Computed values

Task: estimate the GGA-PBEsol result for Mg5SSeTe3 [R3m] (remark: without LO-TO splitting).
Answer: highest Γ-point phonon frequency 364 cm⁻¹

Q: What does r²SCAN+D3(BJ) give for As1 F8 Mg1 O2 V1 [Cm, No. 8] (in the MgNbVO2F8 lattice) (remark: without LO-TO splitting)?
A: The highest Γ-point phonon frequency is 1125 cm⁻¹.